Computed values

amorphous Ga-Zn oxide (Ga:Zn = 5:1), O atom (bonded to 2 Ga and 1 Zn; 2.56 Å from the defect) at an O vacancy holding one H (charge -1; as H on metal; the missing O was bonded to 3 Ga; nearest metals Ga at 1.9 Å, Ga at 2.0 Å, Ga at 2.5 Å, Ga at 2.9 Å and Zn at 3.0 Å) by DFT (r2SCAN) (remark: such values missed their lab check; a learned potential made the glass; metals trap two of the electrons; includes a lasting rearrangement of the glass) → ¹⁷O quadrupole coupling constant (C_Q) 3.81 MHz, quadrupolar asymmetry parameter ηQ 0.34
reaction MoH2Cp2* → MoHCp2* + H* on Si-terminated tetragonal MoSi2(112) precovered with 6.1 Cl per nm², slab cell with a surface area of 1.65 nm² by harmonic transition-state theory on r2SCAN+rVV10//rev-vdW-DF2 (remark: the same calculation in rev-vdW-DF2 missed its lab check on clean surfaces' barriers; the surface itself rearranges; the layer rearranges into a higher form than its reference, and a lower one may exist; the search may have missed a lower arrangement of the layer; may include a further rebuilding of the surface; getting through the layer probably has a higher barrier; may be too fast, as any rise to the separated fragments isn't counted) → log10 of the reactive sticking probability at 300 °C, assuming no blocking by the layer -0.3
the transition state of the gas-phase ligand exchange MoF5 + SiH2I2 → MoF4I + SiH2FI, doublet path by ωB97X-D3(BJ) → absolute value of the imaginary frequency 141 1/cm, net Hirshfeld charge on the first reactant moiety -0.04 e, net spin population on the first reactant fragment 0.97
loss of one H atom from adsorbed CH2CH to the Ir(100) surface, leaving CH2C* and H* by harmonic transition-state theory on r2SCAN+rVV10//rev-vdW-DF2 (remark: the same calculation in rev-vdW-DF2 missed its lab check on barriers) → log10 k_fwd (s⁻¹) at 200 °C 5.7, log10 k_fwd (s⁻¹) at 300 °C 7.1, log10 k_fwd (s⁻¹) at 400 °C 8.1, common logarithm of the rate constant of the back reaction in s⁻¹ per site, at 300 °C and unit coverages 3.9
wet-chemical oxidation of silicon by an aqueous HCl/H2O2 mixture as modeled at the Si-Si bond of the SiH2(SiH3)-SiH3 cluster, 3 extra explicit H2O, preassociated etchant at 1 mol/L, concerted oxidation by PBE0-D3(BJ)/SMD//B3LYP-D4 (remark: this method missed its lab check) → ΔG‡ relative to separated reactants for 2 Si-O bonds forming, Si-Si bond breaking, O-O bond breaking and 2 H transfers, 25 °C 125.3 kJ mol⁻¹
SiO2(101) (α-cristobalite, 4.9 single silanols/nm²), those unreacted O-H bonds that were held in place (4 per cell) around the step O-Ru(C5H5)* + H2O → O-Ru(OH)* + CpH (earlier: RuCp2 binds at O-H and loses Cp as CpH), 1.6 nm² per periodic cell by finite-field PBEsol (remark: not checked against measurements; the product may have lower forms; each bond is taken as a local mode) → total stretching-mode intensity IIR after the reaction step (surface-normal field) 27 km/mol
Ni_W substitutional defect at the coincidence-site interface of tetragonal-phase WSi2(110) and Ti-terminated TiN(111), 1 solute per 0.71 nm², 4:9 surface unit cell match, twist angle 0.2°, TiN strain 1.2% and 0.4% by RPBE (remark: the same calculation in r2SCAN missed its lab check; an idealized interface, with no sites tried inside the TiN; the conductor would break within itself first) → Rice-Wang change in work of separation per solute atom, solute on the TiN fracture surface (negative if embrittling) 1.42 eV
second intermediate in the aqueous cleavage of the Si-C bond of SiF3-CH2NH2 (a cluster model of a low-k film, as made or after a plasma) by water, 3 further explicit waters, in pure water, associative path; at this point: adduct by B3LYP-D4/C-PCM → internuclear distance of the scissile Si–C bond to the leaving group 1.928 Å
bare W(110), ordered monolayer of the sulfonic acid C18H38O3S (R-SO3H → RSO3* + ½ H2, R = octadecyl), 4.72 molecules per nm², 1 per cell by rev-vdW-DF2 (remark: this kind of calculation missed its lab check) → film thickness from the topmost atom of the uncoated substrate to the topmost atom of the monolayer, ignoring hydrogen 22.2 Å
hydroxylated wurtzite ZnO(0001), with 5.6 bridging OH per nm², C atom (in C2H5; bonded to 3 H and C) of reacted ZnEt2 (split into C2H5Zn (on O) and C2H5 (on Zn)), coverage 0.92 per nm² by HSE06 ΔSCF on r2SCAN+rVV10 geometries (remark: its lab check passed, but had no case like this; the slab has an unscreened polarization field; the slab's own field lowers the top's lines by roughly 0.2 eV against the substrate's; other products may be lower) → C 1s binding energy (referenced to the vacuum level of the adsorbate-free surface, calibrated to one measured line) 287.67 eV
amorphous InGaZnO4 quenched at 3 K/ps, O atom (bonded to 1 In and 2 Zn; 3.75 Å from the defect) at interstitial H (charge +1; as a hydroxyl; nearest metals Ga at 2.5 Å, In at 2.7 Å, Ga at 2.9 Å, In at 3.1 Å and Zn at 3.1 Å) by HSE06 on r2SCAN geometries (remark: such values missed their lab check; a learned potential made the glass) → ¹⁷O quadrupole coupling constant (C_Q) 4.64 MHz
bare TiN(100) facet, reaction SiMe3(NHSiMe3) → SiMe3* + NHSiMe3* (dissociative adsorption), in-plane supercell area 1.16 nm² by RPBE//r2SCAN+rVV10 (remark: not checked against measurements; its electronic state is in doubt) → adsorption energy prior to reaction, negative for binding 0.81 eV, reaction energy from separated reactants to product 1.97 eV, ΔE_rxn from the separated reactants to the product, at the most favourable site found 1.31 eV
Rh(C2H4)2(acac) adsorbate on Rh(111) in the presence of 6.4 pre-adsorbed CH3 per nm², 1.57 nm² cell, acac: acetylacetonate by rev-vdW-DF2 → length of the longest Rh-C bond within the adsorbed species 2.13 Å, longest intra-adsorbate C-C bond length 1.51 Å, internal Rh-O bond length of the adsorbate 2.04 Å, internal C-O bond length of the adsorbate 1.28 Å
TS3 structure on the aqueous-phase pathway for W–O scission of WO2(OH)-OWO2OH (a molecular model of WO3) by the H2PO4⁻ anion, 3 further explicit waters, etchant at 1 mol/L, a path on which the metal first binds the new group; at this point: W-O breaks by B3LYP-D4/C-PCM → internuclear distance of the scissile W–O bond to the leaving group 2.877 Å, absolute value of the imaginary frequency 59 1/cm
amorphous indium-zinc oxide (1:5 In:Zn), O atom (neighbours Zn at 1.89 Å (which has 3 O), Zn at 1.98 Å (4 O), Zn at 2.13 Å (4 O), Zn at 2.15 Å (4 O); 1.61 Å from the defect) at an O vacancy (charge +2; the missing O was bonded to 4 Zn; nearest metals Zn at 1.9 Å, Zn at 1.9 Å, Zn at 2.1 Å, Zn at 2.3 Å and Zn at 3.4 Å) by LAK on r2SCAN geometries (remark: such values missed their lab check; a learned potential made the glass; includes a lasting rearrangement of the glass) → ¹⁷O quadrupole coupling constant (C_Q) -2.54 MHz, quadrupolar asymmetry parameter ηQ 0.18
bare Mo(110), band of the in-plane vibration of H bonded to three Mo (mixed with the up-and-down vibration of H bonded to three Mo; 2 modes per cell) at the reacting site after the step Me* → CH2* + H* (earlier: Me is adsorbed alone), 1.1 nm² cell by rev-vdW-DF2 (remark: not checked against measurements; the product may have lower forms) → absolute IR intensity A per cell (E-field perpendicular to the surface) 0.4 km/mol